Crystal; Space group; Functional; Shear modulus (Hill average) [GPa]; Young's modulus (Hill average) [GPa]; Highest zone-centre vibration of the computed cell [cm⁻¹]; Energy of mixing from CdAsP and ZnAsP in the I212121 structure [meV/atom]; Poisson's ratio (Hill average); Longitudinal speed of sound in a polycrystal [km/s]
ZnCd3As4P4; No. 1; PET-MAD-S 1.6 (machine-learned potential); 23.79; 60.36; 358.3; 7.635; 0.268; 3.890